First-principles data

| formula | functional | remark | result |
|---|---|---|---|
| monoclinic CuAl(001)/tetragonal HgCdTe₂(001) [zincblende (100)] | r²SCAN+rVV10 | - | minimum interfacial distance 2.53 Å; dipole potential step across the interface 0.0163 eV |
| tetragonal KN₃(100)/hexagonal MoTe₂(0001) | r²SCAN+rVV10 | - | work per unit area to separate the interface into two free surfaces 0.258 J/m²; minimum interfacial distance 3.46 Å; dipole potential step across the interface -0.112 eV |
| Pnma Co2Si(001) on Fm-3m PbSe(110), fit 2 | r²SCAN+rVV10 with HSE06 band edges | this method failed a lab check: a barrier's change between two metals on one substrate | hole barrier height 0.612 eV |
| film of rhombohedral Sb(0001) on monoclinic NiPS₃(001) | r²SCAN+rVV10 with HSE06 band edges | this method failed a lab check: a barrier's change between two metals on one substrate | electron barrier height 0.950 eV; hole barrier height 2.04 eV |